First-principles data

We ran PBEsol on Cs1 O4 Rb2 V1 (I4̄2m) (under an applied pressure of 2.5 GPa) and found that its calculated E_g is 3.80 eV.
When CuNbO3 (C2/m) (+2% biaxial strain in the (001) plane) is calculated with HSE06, the wavenumber of the lowest-lying optical phonon at the Brillouin zone centre (negative if imaginary) is 36.31 cm-1.
When Co2 P2 Zr1 (P3̄m1) (under uniaxial strain of +2% in the [112̄0] direction) is calculated with PBEsol+DMFT, the maximum long-time d-shell magnetic moment in the paramagnetic phase is 0.142 μ_B, the largest unscreened (instantaneous) d-shell local moment is 1.387 μ_B and the quasiparticle mass enhancement is 1.237.
We ran optPBE-vdW on Sn1 Te8 V4 (F4̄3m) and found that its volume is 27.5 Å³/atom.